Simulation summary

hafnon (HfSiO₄), manganese substituting for hafnium, charge -2, spin 5/2, about D2d symmetry, nucleus: Si with 4 O at 1.60 to 1.64 Å, 3.61 Å from the atom with the most spin, mean of 4 alike
functional: HSE06
Voronoi atomic spin population ρ: 0.004 electrons
net s-electron spin within the atom's projector augmented-wave sphere: 0.001 electrons
PAW-sphere p spin population of the atom: 0.002 electrons
d-projected spin magnetization within the atom's PAW sphere: 0.001 electrons

zinc-blende InP, carbon substituting for phosphorus adjacent to the phosphorus vacancy, charge +1, spin 1/2, about Cs symmetry, nucleus: In with 3 P at 2.53 to 2.54 Å, with the most spin
functional: HSE06
remark: this charge is never the stable one
Voronoi atomic spin population ρ: 0.287 electrons
net s-electron spin within the atom's projector augmented-wave sphere: 0.028 electrons
PAW-sphere p spin population of the atom: 0.129 electrons
d-projected spin magnetization within the atom's PAW sphere: 0.004 electrons

4H-SiC in P6₃mc, hexagonal, molybdenum substituting for silicon, 4H polytype, charge +1, spin 1/2, on the quasi-cubic site of Si, about Cs symmetry, nucleus: C with 4 Si at 1.88 to 1.89 Å, 4.84 Å from the atom with the most spin, mean of 2 alike
functional: r²SCAN on HSE06 geometries
Voronoi atomic spin population ρ: 0.004 electrons

monoclinic HfO₂, lanthanum substituting for hafnium adjacent to niobium substituting for hafnium, charge -1, spin 1/2, about C1 symmetry, nucleus: Hf with 7 O at 2.04 to 2.25 Å, 3.51 Å from the atom with the most spin
functional: DD-PBE0 on HSE06 geometries
Voronoi atomic spin population ρ: 0.001 electrons

diamond cubic Si, gold substitutional adjacent to an indium substitutional, charge -1, spin 1/2, about Cs symmetry, nucleus: Au with 3 Si at 2.35 to 2.39 Å and 1 In at 2.74 Å, part of the defect, 2.38 Å from the atom with the most spin
functional: r²SCAN on HSE06 geometries
Voronoi atomic spin population ρ: 0.162 electrons

monoclinic ZrO₂, fluorine substituting for oxygen adjacent to titanium substituting for zirconium, charge -1, spin 1, on the O site with 3 Zr at a mean 2.09 Å, about C1 symmetry, nucleus: Zr with 7 O at 2.09 to 2.27 Å, 3.28 Å from the atom with the most spin
functional: r²SCAN on HSE06 geometries
Voronoi atomic spin population ρ: 0.044 electrons

hexagonal La2O3 in P-3m1, Sr on La's site next to a vacancy of O, charge 0, spin 1/2, on the O site with 6 La at a mean 2.73 Å, about Cs symmetry, nucleus: La with 6 O at 2.30 to 2.71 Å, 4.12 Å from the atom with the most spin, mean of 2 alike
functional: r²SCAN on HSE06 geometries
Voronoi atomic spin population ρ: 0.119 electrons

β-Si3N4 in P63/m, Pd on Si's site, charge -1, spin 3/2, about Cs symmetry, nucleus: Si with 4 N at 1.68 to 1.75 Å, 2.96 Å from the atom with the most spin
functional: HSE06
remark: the ground state is unsure
Voronoi atomic spin population ρ: 0.011 electrons
net s-electron spin within the atom's projector augmented-wave sphere: -0.001 electrons
d-projected spin magnetization within the atom's PAW sphere: 0.006 electrons

ordered Hf₀.₅Zr₀.₅O₂ in Pc, monoclinic, tungsten substituting for hafnium adjacent to the oxygen self-interstitial, polar orthorhombic phase, Hf and Zr in alternate (001) planes, charge -1, spin 1/2, about C1 symmetry, nucleus: W with 7 O at 1.85 to 2.24 Å, part of the defect and with the most spin
functional: HSE06
Voronoi atomic spin population ρ: 0.768 electrons
net s-electron spin within the atom's projector augmented-wave sphere: 0.046 electrons
PAW-sphere p spin population of the atom: 0.003 electrons
d-projected spin magnetization within the atom's PAW sphere: 0.745 electrons

α-Al2O3 in R-3c, Os on Al's site, charge -2, spin 1/2, about C1 symmetry, nucleus: Os with 6 O at 2.08 to 2.39 Å, part of the defect and with the most spin
functional: DD-PBE0 on HSE06 geometries
remark: this charge is never the stable one
Voronoi atomic spin population ρ: 0.714 electrons

tetragonal SrTiO₃, nickel substituting for titanium, charge -1, spin 1/2, about C1 symmetry, nucleus: Ti with 6 O at 1.84 to 2.04 Å, 3.88 Å from the atom with the most spin, mean of 2 alike
functional: DD-PBE0 on HSE06 geometries
remark: some of the distortion may be the host's own
Voronoi atomic spin population ρ: 0.017 electrons

wurtzite AlN in P6₃mc, hexagonal, magnesium substituting for aluminum adjacent to yttrium substituting for aluminum, charge 0, spin 1/2, about Cs symmetry, nucleus: Al with 4 N at 1.87 to 1.90 Å, 4.52 Å from the atom with the most spin, mean of 2 alike
functional: DD-PBE0 on HSE06 geometries
Voronoi atomic spin population ρ: 0.004 electrons

wurtzite GaN, magnesium substituting for gallium adjacent to manganese substituting for gallium, charge -1, spin 2, about Cs symmetry, nucleus: Mn with 4 N at 1.89 to 2.02 Å, part of the defect and with the most spin
functional: HSE06
Voronoi atomic spin population ρ: 3.821 electrons
net s-electron spin within the atom's projector augmented-wave sphere: 0.024 electrons
PAW-sphere p spin population of the atom: 0.051 electrons
d-projected spin magnetization within the atom's PAW sphere: 3.656 electrons

diamond-cubic Ge in Fd3̄m, cubic, manganese in an interstitial position, at the measured lattice, charge +1, spin 2, about C3v symmetry, nucleus: Ge with 4 Ge at 2.45 to 2.51 Å and 1 Mn at 2.86 Å, 2.86 Å from the atom with the most spin, mean of 3 alike
functional: HSE06
Voronoi atomic spin population ρ: 0.013 electrons
net s-electron spin within the atom's projector augmented-wave sphere: 0.003 electrons
PAW-sphere p spin population of the atom: 0.007 electrons

bixbyite In₂O₃ in Ia3̄, cubic, hafnium substituting for indium adjacent to fluorine in an interstitial position, charge +1, spin 1/2, on the In site with 6 O at a mean 2.19 Å, about C1 symmetry, nucleus: F with 1 Hf at 2.07 Å, 1 In at 2.17 Å and 1 O at 2.23 Å, part of the defect, 2.23 Å from the atom with the most spin
functional: r²SCAN on HSE06 geometries
remark: a lower, rearranged state exists
Voronoi atomic spin population ρ: 0.077 electrons

zinc-blende SiGe in F-43m, Pt on Si's site, an ordered alloy, charge +1, spin 1/2, about C3v symmetry, nucleus: Ge with 4 Si at 2.40 Å, 6.01 Å from the atom with the most spin, mean of 3 alike
functional: HSE06
remark: sensitive to the k-mesh
Voronoi atomic spin population ρ: 0.027 electrons
net s-electron spin within the atom's projector augmented-wave sphere: 0.002 electrons
PAW-sphere p spin population of the atom: 0.016 electrons
d-projected spin magnetization within the atom's PAW sphere: 0.001 electrons

wurtzite ZnO in P6₃mc, hexagonal, tellurium substituting for oxygen, charge +1, spin 1/2, about C1 symmetry, nucleus: Te with 4 Zn at 2.51 to 2.64 Å, part of the defect and with the most spin
functional: HSE06
Voronoi atomic spin population ρ: 0.524 electrons
net s-electron spin within the atom's projector augmented-wave sphere: 0.007 electrons
PAW-sphere p spin population of the atom: 0.460 electrons

zinc-blende GaP in F-43m, Mg on Ga's site next to a vacancy of P, charge -1, spin 1/2, about Cs symmetry, nucleus: Ga with 4 P at 2.36 to 2.37 Å, 3.98 Å from the atom with the most spin
functional: HSE06
Voronoi atomic spin population ρ: 0.015 electrons
net s-electron spin within the atom's projector augmented-wave sphere: 0.005 electrons
PAW-sphere p spin population of the atom: 0.007 electrons
d-projected spin magnetization within the atom's PAW sphere: 0.002 electrons

zircon-type ZrSiO₄, fluorine substituting for oxygen adjacent to yttrium substituting for zirconium, charge +1, spin 1/2, about C1 symmetry, nucleus: Si with 4 O at 1.60 to 1.67 Å, 1.67 Å from the atom with the most spin
functional: PBEsol on HSE06 geometries
Voronoi atomic spin population ρ: -0.005 electrons

alpha-quartz GeO2 in P3121, Hf on Ge's site next to Hf on Ge's site, charge +1, spin 1/2, about C1 symmetry, nucleus: Ge with 4 O at 1.73 to 1.74 Å, 3.36 Å from the atom with the most spin
functional: DD-PBE0 on HSE06 geometries
remark: a lower, rearranged state exists
Voronoi atomic spin population ρ: -0.001 electrons

rutile SnO₂ in P4₂/mnm, tetragonal, calcium substituting for tin, charge -1, spin 1/2, about Cs symmetry, nucleus: Sn with 6 O at 1.99 to 2.08 Å, 4.77 Å from the atom with the most spin
functional: DD-PBE0 on HSE06 geometries
Voronoi atomic spin population ρ: 0.000 electrons